Computed values

PBEsol on HSE06 geometries predicts that a Hg_{Ge} center in rutile GeO2 (charge -1, spin 1/2, about D2h symmetry, nucleus: Ge with 6 O at 1.86 to 1.91 Å, 5.77 Å from the atom with the most spin, mean of 2 alike) (remark: the isotropic part lacks core polarization) has an isotropic ⁷³Ge hyperfine constant of 0.53 MHz and a ⁷³Ge dipolar hyperfine constant T (A∥ = a_iso + 2T) of -0.04 MHz.

r²SCAN on HSE06 geometries predicts that the Ga_{Ge}–Vac_{Ge} center in diamond-cubic Ge (Fd-3m) (at the measured lattice, charge -2, spin 1/2, about Cs symmetry, nucleus: Ge with 3 Ge at 2.49 to 2.52 Å, with the most spin, mean of 2 alike) (remark: probably depends on the cell's size; sensitive to the k-mesh; the isotropic part lacks core polarization) has an isotropic ⁷³Ge hyperfine constant of -143 MHz and a ⁷³Ge dipolar hyperfine constant T (A∥ = a_iso + 2T) of -6.53 MHz.